Calculated properties

We ran HSE on high-temperature barium metasilicate and found that its theoretical smallest direct gap is 6.60 eV.

We ran r²SCAN on tetragonal LuCo$_2$B$_2$C [I4/mmm] (spin polarisation off) and found that its ρ is 8.81 g/cm^3, its atomisation energy per atom is 6.04 eV per atom and its D(E$_F$) is 0.722 per eV per atom.

When tetragonal gold(I) iodide (AuI) [P4$_2$/ncm] is calculated with r2SCAN+rVV10, the exfoliation energy per unit area is 16.9 meV/Å^2 and the E$_{exf}$ (no vdW term) is 4.0 meV/Å^2.

We ran r2SCAN+U on monoclinic potassium dichromate (K$_2$Cr$_2$O$_7$) [C2/c] and found that its ρ is 2.75 g/cm^3 and its energy relative to competing phases is -24 meV/atom. Experimentally, K2Cr2O7 (triclinic, P-1) has a density of 2.69 g/cm³.

When tetragonal PtTl$_2$ [I4/mcm] is calculated with GGA-PBE, the theoretical bandgap energy is 0.00 eV. Experiment gives PtTl2 (I4/mcm) a band gap of 0 eV (C16, a metal, no gap).

We ran r2SCAN+rVV10 on Ra2CaF6 [P-3] and found that its average volume per atom is 17.1 Å^3/atom.

When Pt/Re/Ru(0001) at −2% strain, 220 °C is calculated with RPBE, the d-band center ε$_d$ is -3.06 eV, the minimum exchange energy with the second layer is 0.19 eV and the adsorption energy of CO is -0.819 eV.

When CuGaSe$_2$:Be ([Be] = 10^19 cm⁻³, growth temperature 850 °C, anion share 1, Cu share 1) is calculated with VASP (PBEsol with hybrid band edges), the base-10 logarithm of the hole concentration per cm³ is 18.37, the acceptor ionization energy is 0.0578 eV and the supersaturation expressed as a chemical potential difference is -0.430 eV.

When tetragonal Rb$_3$PdF$_5$ [P4/mbm] is calculated with r²SCAN, the magnetic moment per atom is 0.00 μ_B/atom.

We ran r2SCAN+rVV10 on rhombohedral CsCd [R$\bar{3}$m] and found that its sliding energy barrier is 0.08 meV/Å^2 and its barrier height for layer gliding (at the higher-barrier gap where there are two) is 0.08 meV/Å^2.

We ran r2SCAN+rVV10 on the (001) facet of tetragonal CsPt$_5$GaPb$_2$ [P4/mmm] (another termination) and found that its surface energy γ is 0.67 J/m2.

We ran r²SCAN on rhombohedral Li$_8$HfO$_6$ [R$\bar{3}$] and found that its theoretical smallest direct gap is 6.33 eV.